Calculated properties

Task: estimate the PBEsol result for wurtzite AlN alloyed with Sr and Ti at 12.5% and 12.5% of the cation sites, respectively (zero external stress, random alloy modelled by one Al36Sr6Ti6N48 SQS, no domain walls) (remark: not checked against measurements).
Answer: e33 1.37 C/m2, e31 -0.48 C/m2, e15 -0.35 C/m2 and effective piezoelectric stress coefficient e31,f of a clamped film -1.04 C/m2

Q: What does r2SCAN give for Pca21-phase Hf0.5Zr0.5O2 doped with 3.12% Y and 3.12% Gd (cation-site basis) and containing 1.56% compensating O vacancies (O-site basis) (no applied stress, random alloy modelled by one Hf15Zr15YGdO63 SQS, single-domain, axis convention: 1 the longest axis, 3 parallel to P on the fluorite-referenced branch) (remark: not checked against measurements)?
A: The e33 is -1.32 C/m2, the e31 is -1.58 C/m2, the e32 is -1.60 C/m2, the e15 is -0.25 C/m2 and the e24 is 0.63 C/m2.

Task: estimate the r²SCAN+rVV10 result for polar orthorhombic ZrO2 (S.G. 29, Pca21), 3.12% O site vacancies, uncompensated (monodomain (001) film under +2% biaxial epitaxial strain, Zr32O62 cell, long axis along 1, polarization (relative to fluorite) along 3) (remark: not checked against measurements).
Answer: e33 -2.62 C/m2, e31 -2.63 C/m2, e32 -2.12 C/m2, e15 -0.49 C/m2 and e24 0.56 C/m2

Q: What does r2SCAN give for wurtzite AlN with Zn on 16.7% of the cation sites and Ti on 16.7% of the cation sites ((0001) film at +2% biaxial strain, one quasi-random Al32Zn8Ti8N48 cell, single domain) (remark: not checked against measurements)?
A: The e33 is 2.13 C/m2, the e31 is -0.36 C/m2, the e15 is -0.10 C/m2 and the effective piezoelectric stress coefficient e31,f of a clamped film is -1.37 C/m2.

Q: What does r²SCAN+rVV10 give for Pca2₁ ZrO2 with Lu on 12.5% and Ta on 12.5% of the cation sites (no applied stress, random alloy modelled by one Zr24Lu4Ta4O64 SQS, single-domain, axis convention: 1 the longest axis, 3 parallel to P on the fluorite-referenced branch) (remark: not checked against measurements)?
A: The e33 is -1.67 C/m2, the e31 is -1.91 C/m2, the e32 is -1.81 C/m2, the e15 is -0.29 C/m2 and the e24 is 0.74 C/m2.

Task: estimate the r2SCAN result for Y-doped wurtzite Al0.67Sc0.33N with Y on 16.7% of cation sites ((0001) film, biaxial strain ε = -2%, one Al24Sc16Y8N48 quasirandom cell, no domain walls) (remark: not checked against measurements).
Answer: e33 2.20 C/m2, e31 -0.79 C/m2, e15 -0.39 C/m2 and effective piezoelectric stress coefficient e31,f of a clamped film -2.22 C/m2

Task: estimate the r2SCAN result for polar orthorhombic ZrO2 (S.G. 29, Pca21), 1.56% O site vacancies, uncompensated (σ = 0, Zr32O63 simulation cell, monodomain, direction 1 = longest axis, direction 3 = +P defined from the fluorite structure) (remark: not checked against measurements).
Answer: e33 -1.65 C/m2, e31 -1.82 C/m2, e32 -1.87 C/m2, e15 -0.28 C/m2 and e24 0.73 C/m2

Task: estimate the PBEsol result for La-doped wurtzite Al0.83Sc0.17N with La on 4.17% of cation sites (zero external stress, random alloy modelled by one Al38Sc8La2N48 SQS, no domain walls) (remark: not checked against measurements).
Answer: e33 1.92 C/m2, e31 -0.68 C/m2, e15 -0.40 C/m2 and effective piezoelectric stress coefficient e31,f of a clamped film -1.57 C/m2